Computed values

formula, symmetry, system, functional, result, lab value
CuZr4Mg, #123, "Au substitutional on Mg (Au_{Mg}), substitution level 1/4", DFT (r2SCAN), a-axis length 3.188 angstrom; cell length c 12.28 angstrom; mean dopant-site bond length (CN = 12) 3.159 angstrom; relative change in volume per atom -2.349 %, -
Sc2Te3, P-1, "Y substituting for Sc (site 2 of 5), 1 in 16", DFT (r2SCAN), a-axis length 7.211 angstrom; unit-cell edge length b 7.219 angstrom; cell length c 13.85 angstrom; mean dopant-site bond length (CN = 6) 3.039 angstrom; relative change in volume per atom 1.105 %, -
Ni3BaGe2, #194, -, DFT (r2SCAN), a-axis length 4.035 angstrom; cell length c 15.08 angstrom, -
Pb4GeTe5, #12, -, DFT (r2SCAN), a-axis length 7.847 angstrom; unit-cell edge length b 4.530 angstrom; cell length c 18.83 angstrom, -
2H-MoS2, #194, "Si substitutional on S (Si_{S}), substitution level 1/16", r²SCAN+D3(BJ), a-axis length 3.192 angstrom; cell length c 12.11 angstrom; mean dopant-site bond length (CN = 3) 2.400 angstrom; relative change in volume per atom -0.446 %, -
ordered Cd0.5Hg0.5S, #156, "I substitutional on S (I_{S}) (next to 4 Cd), substitution level 1/16", DFT (r2SCAN), a-axis length 4.226 angstrom; cell length c 13.79 angstrom; mean dopant-site bond length (CN = 4) 2.978 angstrom; relative change in volume per atom 3.595 %, -
ordered In0.375Ga0.125Al0.5As, #6, "B substitutional on Al (B_{Al}) (site 2 of 4), doped with 6.25% boron", hybrid DFT (HSE06), a-axis length 8.212 angstrom; unit-cell edge length b 4.104 angstrom; cell length c 12.32 angstrom; mean dopant-site bond length (CN = 4) 2.175 angstrom; relative change in volume per atom -1.518 %, -
α-Ta2C, #164, -, DFT (r2SCAN), a-axis length 3.110 angstrom; cell length c 4.944 angstrom, "a = 3.104, c = 4.939 Å (anti-CdI2 type, neutron powder diffraction)"
Sr3Sn4Sb, I4/mcm, "K substituting for Sr (11-fold site), 1 in 12", DFT (r2SCAN), a-axis length 8.979 angstrom; cell length c 12.86 angstrom; mean dopant-site bond length (CN = 11) 3.734 angstrom; relative change in volume per atom 0.634 %, -
SnAl5Ca2Sr3, #187, -, DFT (r2SCAN), a-axis length 5.742 angstrom; cell length c 10.65 angstrom, -
V2NiSe6, #12, "Sn substitutional on vanadium (Sn_{V}), substitution level 1/6", r²SCAN+D3(BJ), a-axis length 12.34 angstrom; unit-cell edge length b 3.320 angstrom; cell length c 10.15 angstrom; mean dopant-site bond length (CN = 7) 2.750 angstrom; relative change in volume per atom 4.296 %, -
Nb3HfCN2, #5, "vanadium substitutional on Nb (site 3 of 3), substitution level 1/15", DFT (r2SCAN), a-axis length 6.293 angstrom; unit-cell edge length b 8.762 angstrom; cell length c 4.432 angstrom; mean dopant-site bond length (CN = 4) 2.132 angstrom; relative change in volume per atom -0.875 %, -